First-principles data

According to r²SCAN+rVV10//rev-vdW-DF2, ring fragment cyclo[CH₂CH₂CH₂CH₂CH₂CH₂] adsorbed on the Al-terminated RuAl(100) facet (remark: the same calculation in rev-vdW-DF2 missed its lab check) has an adsorption energy, with more negative values meaning stronger binding of -0.42 eV and a ΔEf [CH₄(g)/H₂(g) reference] of 3.92 eV.
At the harmonic transition-state theory on optB88-vdW//rev-vdW-DF2 level, *SiCl₂SiCl₃ → *SiCl₃ + *SiCl₂ on the Si-terminated (111) facet of CoSi₂ (remark: the same calculation in rev-vdW-DF2 missed its lab check on barriers) shows a lg(k_fwd/s⁻¹) at 200 °C of 6.3, a lg(k_fwd/s⁻¹) at 300 °C of 7.4, a lg(k_fwd/s⁻¹) at 400 °C of 8.1 and a log10 of the site-normalized backward rate constant in s⁻¹ at unit coverages, 300 °C of 2.0.
According to rev-vdW-DF2, the dissociation of adsorbed HCl into adsorbed Cl and H on Co/Si-terminated CoSi(100) has a Cl-H separation at the saddle point for the dissociating bond of 1.53 Å, a ν‡ (magnitude of the imaginary frequency, fixed slab) of 244 cm-1, a net Bader charge on the adsorbate in the activated complex of -0.24 e and a ZPE correction to Ea,fwd of -0.10 eV.
According to optB88-vdW//r²SCAN+rVV10, the reaction [C4H9S]* + Zr(NMe2)4 → NMe2* + [C4H9S]Zr(NMe2)3* (Zr(NMe2)4 = tetrakis(dimethylamido)zirconium) at a full inhibitor layer of butanethiol (bound by BuSH → C4H9S* + ½ H2; 6.1 per nm²) on bare (111) face of copper (1.48 nm² of surface per supercell) (remark: not checked against measurements; a product has no bond to the surface, and might desorb; a surface atom is drawn up, over an unknown barrier) has a final-state energy with products adsorbed, relative to reactants at infinite separation of 1.64 eV and a reaction energy from the separated reactants to the separated products of 3.85 eV.
According to r²SCAN+rVV10, the polar Pca2₁ phase of ZrO₂ with 9.38 cat.% Mn and compensating vacancies on 4.69% of O sites (σ = 0, Zr₂₉Mn₃O₆₁ SQS (one configuration), homogeneous P reversal through Pbcm, O anions traversing the metal planes) (remark: not checked against measurements; a more distorted form of the stress-free polar phase is lower) has a barrier height for polarization switching of 142.4 meV per formula unit, an energy of the switched state relative to the initial state, with the dopant sites unchanged of 29.5 meV per formula unit and a half the switched polarization along c of 71.9 μC/cm2.
According to r²SCAN on r²SCAN+rVV10 geometries, the reaction Si-O + H2O → Si-OH + H-O of one molecule with one Si-O bond in Zn₂SiO₄ (amorphous) (at one 1.6 Å bond chosen for a low-energy saddle point, where the Si under attack has 4 O neighbours and the leaving O has 1 Si and 1 Zn, its other bond lying at 109° to this one) (remark: not checked against measurements; a learned potential made the glass; other bonds change too; the search is unsure in glasses with a metal) has an insertion energy of the intact molecule from the gas phase to a site beside the bond in the empty glass of -0.84 eV.
At the r²SCAN ΔSCF level, a Zn atom (neighbours O at 1.92, 1.97 and 2.00 Å; H at 1.65 Å; nearest metal Zn at 2.78 Å; 1.65 Å from the defect) at an O vacancy holding two H (charge 0; as two H on metals; the missing O was bonded to 1 Ga and 2 Zn; nearest metals Ga at 1.8 Å, Zn at 2.0 Å, Zn at 2.8 Å, In at 2.9 Å and Ga at 3.7 Å) in amorphous InGaZnO4 of low density (4.75 g/cm³) (remark: not checked against measurements; a learned potential made the glass) shows a ΔEB(Zn 2p) with respect to the pristine-film Zn average of 0.17 eV.
At the HISS level, Ti at an interstitial site in m-HfO₂ (spin magnetic moments of 1 and 0 μB in charge states +1 and 0, respectively) (remark: the spin is unsure; the host also self-traps holes; such values missed their lab check) shows a vertical emission energy for recombination of a valence band hole with the defect in charge state 0 of 4.90 eV.
According to G0W0@r²SCAN + r²SCAN+rVV10 relaxation energies, an I dopant on a Se site in 2H-WSe₂ (remark: not converged with the cell's size; not checked against measurements) has a transition level ε(0/+1) measured from the VBM of 1.20 eV.
At the optB88-vdW//rev-vdW-DF2 level, the reaction CH3CH2CH3* → CH3CH2CH2* + H* on Ni(111) (remark: not checked against measurements) shows a ΔE_rxn (species adsorbed separately) of 0.27 eV.
At the r2SCAN level, an O atom (bonded to 3 In and 1 Zn; 3.43 Å from the defect) at interstitial H (charge -1; as a hydroxyl; nearest metals Ga at 2.4 Å, Zn at 2.5 Å, Ga at 2.8 Å, Ga at 2.9 Å and In at 3.0 Å) in amorphous In-Ga-Zn oxide (In:Ga:Zn = 4:2:3) (remark: such values missed their lab check; a learned potential made the glass; it may ionize in a larger cell; metals trap two of the electrons, and in HSE06 such forms are almost never as stable as charge +1; includes a lasting rearrangement of the glass) shows an electric quadrupole coupling constant C_Q of the O-17 nucleus of 2.07 MHz and a quadrupolar asymmetry parameter ηQ of 0.55.
At the ωB97X-D3(BJ) level, gas-phase ligand exchange between Ga(CH₃)₃ and SiH(CH₃)₃ to form GaH(CH₃)₂ and Si(CH₃)₄ shows a r_Ga–H (new bond in product 1) of 1.58 Å, a Mayer bond index for the Ga-H bond formed in the first product of 0.94, a Hirshfeld stockholder charge on the first product's gallium atom of 0.47 e, a Si-C distance (new bond, second product) of 1.88 Å, a Mayer bond order of the new Si-C bond in the second product of 1.12 and a Hirshfeld charge on Si in the second product of 0.39 e.
At the rev-vdW-DF2 level, Pt(CH₃)₂(CO)₂ adsorbed on Si-terminated PtSi(011) (axes b < a < c) shows a d(Pt_ads–Si_surf), shortest of 2.36 Å, a d(C_ads–Si_surf), shortest of 2.02 Å, a longest intra-adsorbate Pt-C bond length of 2.18 Å and a longest intra-adsorbate C-O bond length of 1.19 Å.
At the r²SCAN-D4//ωB97X-D3(BJ) level, Br⁻ production by DEA to gas-phase TeBr₄ with TeBr₃ as the neutral fragment (remark: not checked against measurements) shows a 0 K thermochemical limit for the reaction of -1.48 eV.
According to r²SCAN+rVV10, H2S adsorbed on bare C54-TiSi2(001) (coverage 0.64 per nm², intact) (remark: the thin slab distorts; the surface is metastable, as it has a lower form; at best metastable, as a reacted form is lower in r2SCAN+rVV10) has an adsorbate net charge from Bader analysis of -0.02 e and a change in surface work function due to the adsorbate of -0.28 eV.
At the a collision-limit estimate on ωB97M(2)//PBE0-D3(BJ) level, the gas-phase reaction BCl(NMe2)2 → BCl(NMe2) + NMe2 (remark: not checked against measurements) shows a maximum possible log10 k∞ at 200 °C, k∞ in s⁻¹ of -31.6, a maximum possible log10 k∞ at 300 °C, k∞ in s⁻¹ of -22.6 and a maximum possible log10 k∞ at 400 °C, k∞ in s⁻¹ of -16.2.